Simulation summary

formula & symmetry & system & method & remark & result \\
\hline
La2YAl3O9 & Cmmm & - & SevenNet-0 (machine-learned potential) & - & lowest optical phonon at the zone centre (negative if imaginary) -102.8 cm⁻¹ \\
La2FeTiO6 & P4/mmm & - & PBE & - & volume 12.2 Å³/atom \\
TaMoSe4 & P-6m2 & - & LDA & doubtful: it includes the strain energy of another functional's geometry & energy of formation -0.76 eV/atom \\
Ga3AlP3Sb & Pmm2 & in the Ga3AlAs3Sb lattice & LDA & doubtful: the gap is so narrow that the bands may be inverted & hole mass (harmonic mean over directions) 0.089 m_e \\